First-principles data

MgNiCo3O8 [R-3m], at 300 K; r²SCAN+U; force from third-order IFCs as % of that from second-order IFCs at classical thermal displacements: 13; percentage contribution of four-phonon processes to the scattering of heat-carrying phonons: 3; percentage contribution of tunneling to thermal conductivity: 2
SnS2 [R-3m], at 600 K; r²SCAN+rVV10; force from third-order IFCs as % of that from second-order IFCs at classical thermal displacements: 22; percentage contribution of four-phonon processes to the scattering of heat-carrying phonons: 8; percentage contribution of tunneling to thermal conductivity: 3
ZnGeAs2 (zinc germanium arsenide) [P-4m2], T/K = 600; r2SCAN; force from third-order IFCs as % of that from second-order IFCs at classical thermal displacements: 23; percentage contribution of four-phonon processes to the scattering of heat-carrying phonons: 17; percentage contribution of tunneling to thermal conductivity: 1
NiHoSb [F-43m], T/K = 300; r2SCAN; force from third-order IFCs as % of that from second-order IFCs at classical thermal displacements: 14; percentage contribution of four-phonon processes to the scattering of heat-carrying phonons: 7; percentage contribution of tunneling to thermal conductivity: 1
La2InSbO7 [Imma], at 300 K; r2SCAN; force from third-order IFCs as % of that from second-order IFCs at classical thermal displacements: 15; percentage contribution of four-phonon processes to the scattering of heat-carrying phonons: 11; percentage contribution of tunneling to thermal conductivity: 9
orthorhombic perovskite TiNdO3, T/K = 600; r²SCAN+U; force from third-order IFCs as % of that from second-order IFCs at classical thermal displacements: 21; percentage contribution of four-phonon processes to the scattering of heat-carrying phonons: 7; percentage contribution of tunneling to thermal conductivity: 23
BaNb2O6 (barium metaniobate) [C2/m], T/K = 600; r2SCAN; force from third-order IFCs as % of that from second-order IFCs at classical thermal displacements: 21; percentage contribution of four-phonon processes to the scattering of heat-carrying phonons: 19; percentage contribution of tunneling to thermal conductivity: 23
alpha-vanadium(IV) oxide sulfate [P4/n], T/K = 600; r²SCAN+U+rVV10; force from third-order IFCs as % of that from second-order IFCs at classical thermal displacements: 18; percentage contribution of four-phonon processes to the scattering of heat-carrying phonons: 22; percentage contribution of tunneling to thermal conductivity: 7
Al2MnTe4 [I-42m], T/K = 300; r²SCAN+rVV10; force from third-order IFCs as % of that from second-order IFCs at classical thermal displacements: 19; percentage contribution of four-phonon processes to the scattering of heat-carrying phonons: 11; percentage contribution of tunneling to thermal conductivity: 1
Zn2GeTe4 [I-42m], at 300 K; r²SCAN+rVV10; force from third-order IFCs as % of that from second-order IFCs at classical thermal displacements: 20; percentage contribution of four-phonon processes to the scattering of heat-carrying phonons: 10; percentage contribution of tunneling to thermal conductivity: 1
CrFeCoO4 [Imma], T/K = 600; r²SCAN+U; force from third-order IFCs as % of that from second-order IFCs at classical thermal displacements: 23; percentage contribution of four-phonon processes to the scattering of heat-carrying phonons: 7; percentage contribution of tunneling to thermal conductivity: 5
TaAlSr4O8 [Cmmm], T/K = 600; r2SCAN; force from third-order IFCs as % of that from second-order IFCs at classical thermal displacements: 19; percentage contribution of four-phonon processes to the scattering of heat-carrying phonons: 15; percentage contribution of tunneling to thermal conductivity: 20
hexagonal lanthanum(III) bromide, T/K = 600; r²SCAN+rVV10; force from third-order IFCs as % of that from second-order IFCs at classical thermal displacements: 25; percentage contribution of four-phonon processes to the scattering of heat-carrying phonons: 11; percentage contribution of tunneling to thermal conductivity: 24
Zn2LiRbO3 [P42/mnm], T/K = 300; r2SCAN; force from third-order IFCs as % of that from second-order IFCs at classical thermal displacements: 24; percentage contribution of four-phonon processes to the scattering of heat-carrying phonons: 9; percentage contribution of tunneling to thermal conductivity: 7
RuZnTeO6 [P42nm], T/K = 300; r2SCAN; force from third-order IFCs as % of that from second-order IFCs at classical thermal displacements: 13; percentage contribution of four-phonon processes to the scattering of heat-carrying phonons: 4; percentage contribution of tunneling to thermal conductivity: 2
Zr2N2Se [P63/mmc], T/K = 300; r2SCAN; force from third-order IFCs as % of that from second-order IFCs at classical thermal displacements: 13; percentage contribution of four-phonon processes to the scattering of heat-carrying phonons: 5; percentage contribution of tunneling to thermal conductivity: 1